Crystal  Space group  Theory  Bulk modulus [GPa]
Hf3TiMo4N4  I4mm, tetragonal  PBEsol  270
ordered ReSe0.5Te1.5  P-1, triclinic  rVV10  46
La2CoSi2  C2/m, monoclinic  PET-OMat-S (machine-learned potential)  76
CaNi4Si6  I-42m, tetragonal  PBEsol  139
Sc5SbSe5  C2/m, monoclinic  MACE-MPA-0 (machine-learned potential)  58
Cs4ZnAs2  R-3m, rhombohedral  PBEsol  13
Nb4MoGe3  I4/mcm, tetragonal  SevenNet-0 (machine-learned potential)  176
SnZn2Sb2  I4cm  PBEsol  50
BaZn2AlSn  I4mm, tetragonal  PBEsol  53
Zr4WGe3  I4/mcm, tetragonal  PET-OMat-S (machine-learned potential)  141
Zr4NiAg  P4/mcc  EAM (force field)  107
Ca2Ru3O8  C2/m  MACE-MPA-0 (machine-learned potential)  116